Calculated properties

Calculations on the Hf-Al pair (Hf_Ga–Al_Ga) in beta-Ga₂O₃ in C2/m (net charge +1, at the Ga lattice position having 6 O atoms 1.94 to 2.07 Å away) with r2SCAN yield a Bader charge of O (one atom 3.2 Å from the defect's centre) of -1.40 e, a Bader charge of O (one atom 3.3 Å from the defect's centre) of -1.39 e, a Bader charge of O (mean over 2 atoms 3.4 Å from the defect's centre) of -1.31 e, a Bader charge of O (one atom 3.7 Å from the defect's centre) of -1.30 e, a Bader charge of Ga (one atom 4.1 Å from the defect's centre) of 2.00 e and a Bader charge of Ga (one atom 4.3 Å from the defect's centre) of 1.92 e.
With HSE06 on r2SCAN geometries, we obtain for an O atom (bonded to 2 Ga and 1 Zn; 2.37 Å from the defect) at an O vacancy (charge +2; the missing O was bonded to 2 Ga and 1 Zn; nearest metals Ga at 1.8 Å, Zn at 2.5 Å, Ga at 2.6 Å, Ga at 2.7 Å and Ga at 3.4 Å) in amorphous Ga-Zn-O with Ga:Zn = 1:1 (remark: such values missed their lab check; a learned potential made the glass; includes a lasting rearrangement of the glass) a quadrupole coupling C_Q of ¹⁷O of 5.20 MHz.